formula  system  theory  remark  Fermi contact hyperfine coupling a_iso of ¹⁷O [MHz]  ¹⁷O dipolar hyperfine coupling T (A∥ = a_iso + 2T) [MHz]  ¹⁷O quadrupole coupling constant [MHz]  N↑ − N↓ in the atom's Voronoi cell [electrons]
ferroelectric orthorhombic hafnium oxide  pair made of carbon on the oxygen site and an oxygen-site vacancy, charge +3, spin 1/2, on the O site with 3 Hf at a mean 2.10 Å and the O site with 4 Hf at a mean 2.18 Å, about C1 symmetry, nucleus: O with 4 Hf at 2.12 to 2.32 Å, 2.77 Å from the atom with the most spin  DD-PBE0 on HSE06 geometries  the electron may be partly the host's own  -14.1  -4.92  0.91  0.035